Computed values

| Formula | System | Method | Remark | Result |
|---|---|---|---|---|
| amorphous InGaZnO4 of low density (5.53 g/cm³) | Zn atom (bonded to 4 O at 1.94 to 2.04 Å) (the highest in coupling of 3 such), defect-free, quenched sample 1 | LAK on r2SCAN geometries | such values missed their lab check; a learned potential made the glass | ⁶⁷Zn quadrupole coupling C_Q (eQV_zz/h) 22.9 MHz |
| indium zinc oxide (amorphous, 1 In per 3 Zn) | Zn atom (bonded to 4 O; 3.21 Å from the defect) at an O vacancy (charge +2; the missing O was bonded to 2 In and 2 Zn; nearest metals In at 1.6 Å, Zn at 2.8 Å, In at 2.8 Å, Zn at 3.2 Å and Zn at 3.2 Å) | r²SCAN | such values missed their lab check; a learned potential made the glass; includes a lasting rearrangement of the glass | ⁶⁷Zn quadrupole coupling C_Q (eQV_zz/h) 13.6 MHz; ηQ 0.49 |